DFT results

1. Mg3Zr (P6_3/mmc), neutral Mg vacancy defect (Vac_{Mg}), 24 atoms per supercell: r²SCAN average outward relaxation of the first-neighbor shell around the defect -0.013 angstrom, maximum host-atom displacement 0.053 angstrom
2. Al5P2Sb3 (I-4m2), neutral Al-on-Sb antisite (Al_{Sb}) (site 2 of 2), 50 atoms per supercell: r²SCAN average outward relaxation of the first-neighbor shell around the defect -0.039 angstrom, maximum host-atom displacement 0.141 angstrom
3. cesium tin fluoride (Pnma), neutral F vacancy defect (Vac_{F}) (site 1 of 3), 40 atoms per supercell: r²SCAN average outward relaxation of the first-neighbor shell around the defect -0.027 angstrom, maximum host-atom displacement 0.117 angstrom
4. wurtzite boron phosphide (P6_3mc), neutral B vacancy defect (Vac_{B}), 36 atoms per supercell: r²SCAN average outward relaxation of the first-neighbor shell around the defect 0.030 angstrom, maximum host-atom displacement 0.040 angstrom